Computed values

crystal; theory; remark; thermochemical threshold at 0 K [eV]
gas-phase dissociative electron attachment e⁻ + YEtCl2 → YEtCl + Cl⁻; PBE0-D3(BJ)//ωB97X-D3(BJ); not checked against measurements; 1.92
the gas-phase dissociative ionization e⁻ + LaO(OH) → LaO + OH⁺ + 2 e⁻; B2GP-PLYP-D3(BJ)//ωB97X-D3(BJ); not checked against measurements; 17.60